one Ga adatom on unsupported monolayer 1H-MoS2 with both S sites of one vertical column occupied by O, at the transition state for passing through; r²SCAN+rVV10; distance of the atom from the monolayer mid-plane: 1.36 Å; Bader charge of Ga: 0.91 e; site-projected moment of Ga (Hirshfeld scheme): 0.01 Bohr magnetons; net magnetic moment (spin): 1 Bohr magnetons; shortest Ga-O distance: 1.75 Å; shortest Ga-Mo distance: 2.37 Å